DFT results

crystal	space group	system	method	remark	result
reaction Mo((CH$_3$)$_3$CN)2(N(CH$_3$)$_2$)2* → Mo((CH$_3$)$_3$CN)2(CH$_3$NCH$_2$)(N(CH$_3$)$_2$)* + H* on Mo(321) precovered with 5.4 CH$_3$ per nm²	-	in-plane cell area 1.67 nm²	harmonic transition-state theory on rev-vdW-DF2	this method missed its lab check on clean surfaces' barriers; the barrier may be far too high, as the path may not begin at the reactant's lowest pose; the layer rearranges into a higher form than its reference, and a lower one may exist; the search may have missed a lower arrangement of the layer; may be too fast, as any rise to the separated fragments isn't counted	log10 of the reaction probability per collision from the gas (300 °C, if the layer doesn't block it) -6.6
reaction Hacac* → acac* + H* on Ni/Si-terminated NiSi(010) (axes b < a < c)	-	Hacac: acetylacetone (enol), acac: acetylacetonate	harmonic transition-state theory on rev-vdW-DF2	this method missed its lab check on barriers	log10 of the forward rate constant in s⁻¹ (200 °C) 11.4; log10 of the forward rate constant in s⁻¹ (300 °C) 11.7; log10 of the forward rate constant in s⁻¹ (400 °C) 11.9; log10 of the backward rate constant in s⁻¹ (300 °C, per site at unit coverages) 2.7; log10 of the reaction probability per collision from the gas (300 °C) 0.0
(0001)-oriented hexagonal La$_2$O$_3$ with a hydroxylated surface carrying 10.0 OH sites per nm²	-	F atom (bonded to Mo, and to La of the surface; accepting 2 H bonds from O) of intact adsorbed MoF6, coverage = 0.83/nm2	r2SCAN on r2SCAN+rVV10 geometries	one of several forms of this termination; the surface is metastable, as it has a lower form; a bond of the surface opens; a little less sure, as it converged slowly	Bader charge of F (with the core hole, counting its charge) -0.02 e; adsorbate's gain of Bader electrons with the core hole (which overstates the charge transfer) 0.20
cubic diamond (carbon)	-	$\mathrm{H_{i}}$–$\mathrm{S_{C}}$ pair, spin magnetic moments of 0 and 1 μB in charge states +1 and 0, respectively	DD-r2SCAN	such barriers missed their lab check, and real ones can be far lower	Marcus capture barrier (electron capture at charge +1) 0.50 eV
O/Cu(111) at a coverage of 6.1 atoms/nm²	-	recoil ejection of CuO from the surface, kick along the outward normal to the group CuO as a whole with ligands that it shared with its neighbours, which has 9 Cu-Cu and 2 O-Cu bonds to the surface and whose Cu lies 1.13 Å below the highest atom, 0.66 nm² cell at 0 K	r2SCAN molecular dynamics	not checked against measurements	outward kinetic energy left to the CuO once it has escaped (estimated after a recoil of 7.654 eV) 0.01 eV; outward kinetic energy left to the CuO once it has escaped (estimated after a recoil of 8.179 eV) 0.72 eV; outward kinetic energy left to the CuO once it has escaped (estimated after a recoil of 8.711 eV) 1.02 eV
Ge(111) with one H on each top Ge atom	-	etch step (*Ge)GeBr3 + Br(g) → *Ge• + GeBr4(g) (Br• breaking the last Ge-Ge back bond; once the site has reacted with 2 HBr), surface area of 1.25 nm² per cell	r2SCAN+rVV10	not checked against measurements; its electronic state is in doubt; without the halogen atom's spin-orbit coupling	reaction energy (from the separated reactants to the adsorbed products, before desorption) -1.91 eV
gas-phase formation of Ta(CH$_3$)$_2$Cl$_2$I and CH$_4$ from Ta(CH$_3$)$_3$Cl$_2$ and HI by protonolysis	-	-	ωB97M-V//ωB97X-D3(BJ)	this method missed its lab check on transition metals' reaction enthalpies	reaction enthalpy at 298 K -133.3 kJ/mol; Gibbs energy of reaction at 100 °C and 1 bar -130.1 kJ/mol; Gibbs energy of reaction at 200 °C and 1 bar -129.2 kJ/mol; Gibbs energy of reaction at 300 °C and 1 bar -128.0 kJ/mol; Gibbs energy of reaction at 400 °C and 1 bar -126.6 kJ/mol
(0001)-oriented α-Al$_2$O$_3$ with a bare surface	-	band of the symmetric C-H stretch of CH3 bonded to Si (2 modes per cell) at the reacting site after the step SiMe2(NMe2)2 → SiMe2(NMe2)* + NMe2*, in-plane cell area of 1.4 nm²	r2SCAN+rVV10	such values missed their lab check in r2SCAN+rVV10; other bonds also changed, which the equation doesn't show; the product may have lower forms	harmonic wavenumber (intensity-weighted mean) 2989 cm-1; anharmonic wavenumber (Morse estimate) 2861 cm-1; harmonic wavenumber with D in place of H 2147 cm-1
m-zirconia	-	$\mathrm{O_{i}}$–$\mathrm{Ta_{Zr}}$ pair, charge 0, spin 1/2, about C1 symmetry, nucleus: O with 3 Zr at 2.04 to 2.18 Å, 2.56 Å from the atom with the most spin	DD-PBE0 on HSE06 geometries	this charge is never the stable one	isotropic ¹⁷O hyperfine coupling a -6.96 MHz; axial ¹⁷O hyperfine coupling b (A∥ = a + 2b) -5.21 MHz; quadrupole coupling eQVzz/h of ¹⁷O -0.84 MHz; net spin on the atom (in its Voronoi cell) 0.029 electrons
monoclinic Hf$_{0.5}$Zr$_{0.5}$O$_2$ of space group P21/c doped with La at a 6.25% cation-site fraction and Cl at a 3.12% anion-site fraction	-	fully relaxed Hf$_{15}$Zr$_{15}$La$_2$O$_{62}$Cl$_2$ supercell, one special quasi-random structure	r2SCAN+rVV10	not checked against measurements	energy relative to the polar Pca21 phase -36.7 meV per formula unit
parallel bilayer of H-WTe2 on ZrS2 midway between AbC AbA and AbC BcB stacking	-	stacking listed bottom to top, anions in uppercase, layers strained to a common in-plane lattice constant	optB86b-vdW	not checked against measurements; rough, as the gap is nearly or fully closed; sensitive to the choice of valence shells	energy relative to AbC AbA stacking 26.14 meV per unit cell; interlayer spacing between the facing atomic planes 3.267 Å
amorphous gallium-zinc oxide (1:1 Ga:Zn)	-	O atom (bonded to 2 Ga and 1 Zn; 3.35 Å from the defect) at an O vacancy (charge 0; the missing O was bonded to 1 Ga and 3 Zn; nearest metals Zn at 1.5 Å, Zn at 1.6 Å, Zn at 1.9 Å, Ga at 1.9 Å and Zn at 3.7 Å)	HSE06 on r2SCAN geometries	such values missed their lab check; a learned potential made the glass	quadrupole coupling C_Q of ¹⁷O 5.11 MHz
interstitial Au atom in amorphous hydrogenated silicon nitride, a-SiN:H, containing 20 at.% H	-	q = +2 e, Fermi level in mid-gap, arithmetic mean over the global-minimum sites of the cells	r2SCAN+rVV10 on r2SCAN geometries	not checked against measurements; the glass is a bond-switching model; an electronic state is unsure; charge or spin leaves the guest in some cells; the guest binds to a flaw of the glass in some cells	solution energy (against bulk Au) 3.94 eV; solution energy (against a free Au atom) 0.12 eV
bare θ-TaN(0001), ending in Ta	-	surface Ta atom (bonded to 3 N and H, and to C and Si of the adsorbate; level with the adsorbate-free surface's top heavy atom; one of 2 alike) beside reacted SiMe3Cl (split into C2H6Si (on Ta), CH3 (on Ta) and Cl (on Ta)), coverage = 1.12/nm2	r2SCAN+rVV10	the surface is metastable, as it has a lower form; other products may be lower	shortest bond length Ta-N 2.24 Å; longest bond length Ta-N 2.26 Å; bond length Ta-H 2.26 Å; bond length Ta-C (to the adsorbate) 2.49 Å; bond length Ta-Si (to the adsorbate) 2.66 Å
beta-gallium oxide	-	$\mathrm{S_{O}}$–$\mathrm{Fe_{Ga}}$ pair, charge +2, spin 5/2, on the O site with 3 Ga at a mean 1.91 Å and the Ga site with 6 O at a mean 2.00 Å, about C1 symmetry, nucleus: O with 2 Ga at 1.85 to 1.87 Å and 1 Fe at 1.94 Å, 1.94 Å from the atom with the most spin	HSE06	-	isotropic ¹⁷O hyperfine coupling a -14.9 MHz; axial ¹⁷O hyperfine coupling b (A∥ = a + 2b) 1.69 MHz; quadrupole coupling eQVzz/h of ¹⁷O 5.81 MHz; field-gradient asymmetry η 0.11; net spin on the atom (in its Voronoi cell) 0.121 electrons; net s spin on the atom (in its PAW sphere) 0.009 electrons
amorphous InGaZnO_x (In/Ga/Zn molar ratio 1/1/4)	-	Zn atom (bonded to 5 O; to 4 O without the defect; 2.43 Å from the defect) at interstitial H (charge +1; as a hydroxyl; nearest metals Zn at 2.4 Å, Zn at 2.4 Å, Zn at 2.5 Å, Zn at 2.7 Å and In at 2.7 Å)	r2SCAN	not checked against measurements; a learned potential made the glass; without the cell's charged background, about 0.2 eV higher per unit of positive charge; with the core hole its sign may differ	initial-state Zn 1s binding-energy shift (relative to its element's mean in the defect-free film) 0.12 eV; initial-state Zn 1s binding-energy shift (relative to the same atom without the defect) 0.11 eV
ordered Hf$_{0.5}$Zr$_{0.5}$O$_2$	Pc, No. 7	$\mathrm{Fe_{Hf}}$, polar orthorhombic phase, Hf and Zr in alternate (001) planes, charge +1, spin 5/2, about C1 symmetry, nucleus: Fe with 6 O at 1.86 to 2.16 Å, part of the defect and with the most spin	HSE06	a lower, rearranged state exists	net spin on the atom (in its Voronoi cell) 3.689 electrons; net s spin on the atom (in its PAW sphere) 0.021 electrons; net p spin on the atom (in its PAW sphere) 0.027 electrons; net d spin on the atom (in its PAW sphere) 3.606 electrons
orthorhombic antimony trisulfide	-	$\mathrm{C_{i}}$, μ$_i$ = μ$_i$(pure element) for every species	r2SCAN+rVV10 with HSE06 band edges	a lower state may be missing; not checked against measurements	formation energy with Fermi level in mid gap 2.94 eV; most stable charge with Fermi level in mid gap 2 e
Ga interstitial at the a-SiO$_2$/a-InGaZnO$_4$ interface, structural model 2	-	2.3 Å into the amorphous SiO2 from interface 2, bonded to 4 O at charge +3, bonded to 1 O at charge +1, Fermi level at the VBM of amorphous InGaZnO4, against α-Ga	HISS	one site in one model; not converged with the cell's size; its depth differs with its charge; a hybrid's energy for a metal is a doubtful reference; not checked against measurements	formation energy (charge +3) -8.23 eV
NH$_2$/NH-terminated β-Si$_3$N$_4$(0001) (6.0 and 6.0 nm⁻², respectively)	-	reaction N-H* + N-Zr(NMe2)3* → (N)2Zr(NMe2)2* + HNMe2 (later ligand exchange; following N-H* + Zr(NMe2)4 → N-Zr(NMe2)3* + HNMe2; the grafted Zr is bonded to one NH and one NH2 of the surface), in-plane supercell area of 1.50 nm²	r2SCAN+rVV10	not checked against measurements	reaction energy (to the separated products, at the best site found) 0.45 eV
Ag(111) (clean)	-	band of the symmetric N-C stretch of CH3 bonded to N (one mode per cell) at the reacting site after the step SiMe3(NMe2) → SiMe3* + NMe2*, in-plane cell area of 1.2 nm²	rev-vdW-DF2	such values missed their lab check in r2SCAN+rVV10; the product may have lower forms	harmonic wavenumber 898 cm-1
adsorbed HCO → adsorbed CH + adsorbed O on η2-CuAl(001) with Al/Cu termination, lattice axes labelled so that b < c < a	-	-	optB88-vdW//rev-vdW-DF2	not checked against measurements	reaction energy (each species adsorbed separately) -1.08 eV
cubic yttrium oxide	Ia-3, No. 206	$\mathrm{Fe_{Y}}$, Y site with 6 O ligands, mean bond length 2.28 Å, net spin moment 4 μB when the charge is +1 and 5 μB when it is 0	r2SCAN	from an extrapolated curve; such values missed their lab check	relaxation energy (charge +1, from the geometry of charge 0) 1.04 eV; Huang Rhys factor (charge +1, from the geometry of charge 0) 24
Q³ α-cristobalite SiO$_2$(101) surface (4.9 SiOH nm⁻²)	-	band of the symmetric C-H stretch of CH3 bonded to Si (3 modes per cell) at the reacting site before the step O-SiMe3* + InMe3 → O-InMe2* + SiMe4 (earlier: SiMe3(NMe2) binds at O-H and loses NMe2 as HNMe2), in-plane cell area of 1.6 nm²	r2SCAN+rVV10	-	mean length of the stretching bonds 1.095 Å; Cartesian force constant between the bond's two atoms (along the bond) 30.0 eV/Å²